Computed values

a-HfO₂ functionalized with OH at 6.7 groups/nm², Cl atom (bonded to Si; accepting an H bond from O; one of 3 alike) of intact adsorbed SiCl4, coverage 0.84 per nm² / PBEsol ΔSCF on r²SCAN+rVV10 geometries (remark: not checked against measurements; one small patch, and a learned potential made the glass; at best metastable, as a reacted form is lower) / Cl 2p3/2 core-level shift (CLS) from the line of Cl bound to Si in gas-phase SiCl₄ -3.75 eV
amorphous SiO2 with 4.1 OH per nm², Cl atom (in Cl3Hf; bonded to Hf; one of 3 alike) of the adsorbed product of the step O-H* + HfCl4 → O-HfCl3* + HCl, coverage 0.69 per nm² / HSE06 ΔSCF on r²SCAN+rVV10 geometries (remark: not checked against measurements; one small patch, and a learned potential made the glass; the surface is metastable, as it has a lower form; the product may have lower forms) / Cl 2p3/2 core-level shift (CLS) from the line of Cl bound to Hf in gas-phase HfCl₄ -1.21 eV
bare Mo(110), Cl atom (bonded to Hf, and to 3 Mo of the surface; one of 2 alike) of intact adsorbed HfCp2Cl2, coverage 0.89 per nm² / PBEsol ΔSCF on r²SCAN+rVV10 geometries (remark: not checked against measurements; at best metastable, as a reacted form is lower) / core-level Cl 2p3/2 binding-energy shift (relative to Cl bonded to Hf in gaseous HfCp2Cl2, after adding the adsorbate-free surface's work function) 0.36 eV
clean RuAl(110) surface, Cl atom (bonded to Sn) of intact adsorbed SnCl4, coverage 1.00 per nm² / PBEsol ΔSCF on r²SCAN+rVV10 geometries (remark: not checked against measurements; partly dissociated, with a bond stretched by over 18%; at best metastable, as a reacted form is lower; a charge-transfer final state, so the main line may lie higher) / chemical shift of the chlorine 2p3/2 binding energy relative to chlorine bonded to tin in SnCl₄ vapour, corrected by adding the work function of the adsorbate-free surface -3.43 eV
bare Ru(0001) surface, Cl atom (bonded to 3 Ru of the surface; one of 3 alike) of reacted Si2Cl6 (split into ClSi (on Ru), 3 × Cl (on Ru) and Cl2Si (on Ru)), coverage 0.99 per nm² / RPBE ΔSCF on r²SCAN+rVV10 geometries (remark: not checked against measurements; other products may be lower) / chemical shift of the chlorine 2p3/2 binding energy relative to chlorine bonded to silicon in Si₂Cl₆ vapour, corrected by adding the work function of the adsorbate-free surface -2.52 eV
hydroxylated α-Al₂O₃(0001) (15.3 bridging OH/nm²), Cl atom (in Cl5Si2; bonded to Si; accepting an H bond from O; Cl-Si 2.10 Å; one of 2 alike) of the adsorbed product of the step O-H* + Si2Cl6 → O-Si(SiCl3)Cl2* + HCl (SiCl3 = trichlorosilyl), coverage 0.73 per nm² / HSE06 ΔSCF on r²SCAN+rVV10 geometries (remark: not checked against measurements; the product may have lower forms) / Cl 2p3/2 core-level shift (CLS) from the line of Cl bound to Si in gas-phase Si₂Cl₆ -3.16 eV